Simulation summary

Task: estimate the r²SCAN+U result for orthorhombic CuO₂Rb(110) (Cmcm).
Answer: ionization potential 3.77 eV

Task: estimate the DFT-r2SCAN result for monoclinic BNa₃P₂(110) (P2₁/c).
Answer: ionization potential 3.87 eV

Q: What does DFT-r2SCAN give for orthorhombic BaTe₄Y₂(100) (Pnma)?
A: The ionization potential is 4.55 eV.

Q: What does r²SCAN+rVV10 give for monoclinic AgAlSSe(010) (Cc)?
A: The ionization potential is 6.07 eV.

Q: What does DFT-r2SCAN give for the (110) surface plane of tetragonal lithium aluminum telluride (LiAlTe₂) (I4̄2d)?
A: The ionization potential is 5.96 eV.

Q: What does r²SCAN+rVV10 give for rhombohedral Bi₃S₆Sc(112̄0) (R3̄)?
A: The ionization potential is 5.62 eV.

Q: What does DFT-r2SCAN give for β-pentalithium aluminate(011)?
A: The ionization potential is 4.97 eV.

Task: estimate the r²SCAN+rVV10 result for orthorhombic dicalcium silicide(001) (Pnma).
Answer: ionization potential 2.71 eV

Q: What does DFT-r2SCAN give for trigonal AlCNSi(112̄0) (P3m1)?
A: The ionization potential is 5.35 eV.

Task: estimate the DFT-r2SCAN result for orthorhombic Ba₂BiInSe₅(010) (Cmc2₁).
Answer: ionization potential 5.53 eV

Task: estimate the DFT-r2SCAN result for the (001) surface of Ho(SH)S (P21/m) (remark: 4f levels left out).
Answer: ionization potential 6.52 eV

Task: estimate the DFT-r2SCAN result for the (10-2) surface of MgInF5 (C2/c).
Answer: ionization potential 8.75 eV

Task: estimate the r²SCAN+rVV10 result for monoclinic Ga₂O₇Si₂(111̄) (C2/c).
Answer: ionization potential 8.35 eV

Q: What does DFT-r2SCAN give for the (11-20) surface of Sr3CaIrO6 (R-3c)?
A: The ionization potential is 2.37 eV.

Task: estimate the DFT-r2SCAN result for triclinic BrErMoO₄(010) (P1̄) (remark: 4f levels left out).
Answer: ionization potential 6.75 eV

Task: estimate the DFT-r2SCAN result for monoclinic Cu₂HgO₄(201̄) (C2/m).
Answer: ionization potential 6.24 eV

Task: estimate the r²SCAN+rVV10 result for monoclinic Ca₂N₃V(010) (C2/c).
Answer: ionization potential 2.75 eV

Task: estimate the DFT-r2SCAN result for tetragonal F₆HgMg₂(110) (P4₂/mnm).
Answer: ionization potential 8.32 eV

Q: What does DFT-r2SCAN give for tetragonal Ca₂Ge₂O₇Zn(101) (P4̄2₁m)?
A: The ionization potential is 6.17 eV.

In experiments on Sn2S3 (Pnma), the ionisation energy is 4.66 eV (single crystal, 300 K, XPS).
Task: estimate the r²SCAN+rVV10 result for ottemannite tin sesquisulfide(001) (Pnma).
Answer: ionization potential 5.46 eV

Task: estimate the r²SCAN+rVV10 result for monoclinic AsK₂Sb(100) (P2₁/c).
Answer: ionization potential 2.56 eV

Task: estimate the DFT-r2SCAN result for tetragonal DyO₄Pa(101) (P4/mmm) (remark: 4f levels left out).
Answer: ionization potential 6.49 eV

Experimentally, CsBr (Pm-3m) has an ionisation energy of 7.29 eV (photoelectric threshold).
Task: estimate the DFT-r2SCAN result for B2 cesium bromide(110).
Answer: ionization potential 5.45 eV

Q: What does r²SCAN+U give for monoclinic Cu₂O₇Sr₄(100) (P2₁/c)?
A: The ionization potential is 3.70 eV.

Q: What does r²SCAN+rVV10 give for tetragonal Hg₄MgTe₅(100) (I4̄)?
A: The ionization potential is 5.19 eV.

Q: What does DFT-r2SCAN give for tetragonal Ga₂SSi(110) (I4̄2d)?
A: The ionization potential is 5.33 eV.

Task: estimate the DFT-r2SCAN result for orthorhombic Lu₂O₆U(110) (Immm).
Answer: ionization potential 6.60 eV

Q: What does DFT-r2SCAN give for rhombohedral F₆NiPt(011̄2) (R3̄)?
A: The ionization potential is 8.50 eV.

Task: estimate the DFT-r2SCAN result for the (116) surface of In2AlP3 (I-4m2).
Answer: ionization potential 5.62 eV

Task: estimate the DFT-r2SCAN result for the (11-20) surface of Zn4TeS3 (R3m).
Answer: ionization potential 5.39 eV

Q: What does DFT-r2SCAN give for monoclinic ClO₃SnTb(001) (C2/m) (remark: 4f levels left out)?
A: The ionization potential is 7.78 eV.

Task: estimate the DFT-r2SCAN result for orthorhombic AlIn₂N₃(100) (Cmc2₁).
Answer: ionization potential 5.29 eV